At the rVV10 level, Al2Ga2O3Te3 (Cm) shows a volume of 21.3 Å³/atom.
At the r2SCAN level, TiW2CN2 (P3m1) (remark: without LO-TO splitting) shows a highest zone-center phonon of 731 cm-1.